We ran GGA-PBEsol on interstitial Au in zinc-blende SiGe (F-43m) (an ordered alloy, in the lowest form on its migration path) (remark: a rival form or path lies close; not checked against measurements) and found that its relaxation volume (charge -1, Fermi level at the valence band top) is 17.2 Å³ and its relaxation volume (charge -1, Fermi level at the conduction band bottom) is 20.3 Å³.
When AlCl2_ads → AlCl_ads + Cl_ads on aluminum-terminated RuAl(100) is calculated with harmonic transition-state theory on optB88-vdW//rev-vdW-DF2 (remark: the same calculation in rev-vdW-DF2 missed its lab check on barriers), the log10 of the forward rate constant in s⁻¹ (200 °C) is 9.5, the log10 of the forward rate constant in s⁻¹ (300 °C) is 10.1, the log10 of the forward rate constant in s⁻¹ (400 °C) is 10.5 and the log10 of the backward rate constant in s⁻¹ (300 °C, per site at unit coverages) is 10.0.
When Si-doped monoclinic ZrO2 (space group P21/c), 6.25% of cation sites, with the dopants filling adjacent cation planes one after another normal to the b axis of the polar phase (Zr30Si2O64 periodic cell, no epitaxial constraint, relaxed lattice) is calculated with r2SCAN+rVV10 (remark: not checked against measurements; the monoclinic phase is strongly distorted), the energy relative to the polar Pca21 phase is -39.0 meV per formula unit.
When tetragonal Hf0.5Zr0.5O2 (P42/nmc) whose cation sites are 12.5% Gd and 6.25% Si and whose O sites are 3.12% vacant for charge compensation (relaxed lattice parameters and positions (zero stress), one Hf13Zr13Gd4Si2O62 SQS, no configurational averaging) is calculated with LDA (remark: the same calculation in r2SCAN+rVV10 missed its lab check; a more distorted form of the stress-free polar phase is lower; the tetragonal cell is distorted, and is tetragonal only on average), the energy relative to the polar Pca21 phase is -68.7 meV per formula unit.